crystal, space group, case, method, remark, result, experiment
Co5Cu2Ru, "Immm, #71", -, PBEsol, -, density of states N(E) averaged over approximately E_F ± 0.2 eV 1.245 states/eV per atom; DOS spin polarization near E_F -43.30 %; largest local spin magnetic moment μ_spin 1.552 μ_B, -
CdF6MgRb2, "Fm-3m, #225", -2% biaxial strain in the (001) plane, r2SCAN, -, strain energy 6.745 meV per atom; half-trace of the in-plane stress tensor (compression negative) -3.364 GPa, -
CsGdTe2, "P63/mmc, #194", -, PBEsol, -, calculated energy band gap 0.83 eV, -
AgInTe2, P-4m2, -, M11, -, calculated energy band gap 4.62 eV, "AgInTe2 (I-42d): band gap 0.95 eV (300 K, thermal gap)"
Mg3CdHf4Pd6, Pm, -, r2SCAN, -, average volume per atom 18.7 A^3/atom, -
FePt4Zn, P4/mmm, -4.5% biaxial strain in the (001) plane, r2SCAN, -, average volume per atom 13.9 A^3/atom, -
BiGeScTe4, -, 2D slab, vdW-DF2, doubtful, E_vac − E_CBM 5.34 eV, -
CrN4RuTi2, "P-6m2, #187", -, PBEsol, without LO-TO splitting, highest Γ-point phonon frequency 639 cm^-1, -